First-principles data

With PBE, we obtain for ScInSi2O7 [C2] a directionally averaged hole effective mass (harmonic mean) of 2.434 m_0, an isotropic shear modulus μ (Hill approximation) of 65.19 GPa, an E_VRH of 171.3 GPa, a ν_VRH of 0.314 and an aggregate compressional wave velocity VP of 7.664 km s⁻¹.